Calculated properties

Within r2SCAN+D3(BJ), ScBiAs2Se4Te2 (space group Cm) is found to have a computed VBM–CBM gap of 0.70 eV.